First-principles data

* the reaction cyclo[C(CH2CH3)(O)CCHCHCH]* + O* → cyclo[C(CH2CH3)(O)CCCHCH]* + OH* on Ru(10-15): optB88-vdW//rev-vdW-DF2 (remark: not checked against measurements) reaction energy at infinite separation of the adsorbed species 0.23 eV
* MoO2(C2H5)Cl* + H* → MoO2Cl* + C2H6* on Mo(110): r²SCAN+rVV10//rev-vdW-DF2 (remark: this method puts whole depositions too far uphill) reaction energy at infinite separation of the adsorbed species 0.54 eV